Computed values

wurtzite-phase Al0.86Sc0.14N (0001) layer between two grounded N-terminated WN (0001) contacts, 8 cation planes thick, ordered alloy with zigzag chains of the rarer cation, NiAs-type WN strained to fit the film, abrupt single-domain model, at the interface that the polarization points toward; r2SCAN+rVV10 (remark: not checked against measurements; an electrode reconstructed); areal density of contacts from the film's Al to the electrode's W: 9.9 per nm²; shortest length of contacts from the film's Al to the electrode's W: 3.16 Å; mean length of contacts from the film's Al to the electrode's W: 3.28 Å; areal density of contacts from the film's Sc to the electrode's W: 4.9 per nm²; shortest length of contacts from the film's Sc to the electrode's W: 3.32 Å; mean length of contacts from the film's Sc to the electrode's W: 3.33 Å
reaction Co(acac)2(g) + 16 H2O(g) → Co(s) + 10 CO2(g) + 23 H2(g), acac: acetylacetonate; RPBE//rev-vdW-DF2 (remark: this method missed its lab check, putting depositions too far uphill); electronic reaction energy: 7.13 eV; reaction free energy with each gas at 1 bar (200 °C): -5.53 eV; reaction free energy with each gas at 1 bar (300 °C): -7.30 eV; reaction free energy with each gas at 1 bar (400 °C): -9.13 eV
MgO (Fm-3m), recoiling Mg atom, bonded to 6 O, 184-atom cell at 0 K, kicked along [-1 -0.88 -0.23], 42° from pointing at a bonded neighbour, on a line that passes 0.6 Å from the Mg atom 2.9 Å ahead; r2SCAN molecular dynamics; greatest kinetic energy of any other atom (after a recoil of 35.7 eV): 12.4 eV; greatest kinetic energy of any other atom (after a recoil of 42.8 eV): 16.2 eV; greatest kinetic energy of any other atom (after a recoil of 51.4 eV): 20.8 eV; greatest kinetic energy of any other atom (after a recoil of 61.6 eV): 26.2 eV; greatest kinetic energy of any other atom (after a recoil of 67.5 eV): 29.2 eV; greatest kinetic energy of any other atom (after a recoil of 74 eV): 32.4 eV
clean Si0.25Ge0.75(001)-2×1, band of the symmetric Si-Cl stretch of Cl bonded to Si (mixed with the Si-Si stretch of SiH bonded to two Cl and Si; one mode per cell) at the reacting site after the step SiH2Cl2(g) → SiHCl2* + H* (at the two atoms of one dimer (bare Si and bare Si)), 2.5 nm² cell; r2SCAN+rVV10 (remark: the product may have lower forms); share of the named motion in the band: 59 %